First-principles data

Compound & Case & Theory & Remark & (-1/-2) charge transition level above the a-InGaZnO4 VBM [eV] \\
\hline
oxygen interstitial near the heterointerface of an amorphous SiO2 film on amorphous InGaZnO4 & 3.0 Å into the amorphous InGaZnO4 from interface 2, bonded to 1 In + 1 O at charge +1, bonded to 3 In at charge -2 & r²SCAN & one site in one model; a metastable level in HSE06; the glass itself may hold the carrier; not converged with the cell's size; its depth differs with its charge; the same calculation in HSE06 missed its lab check & 0.64 \\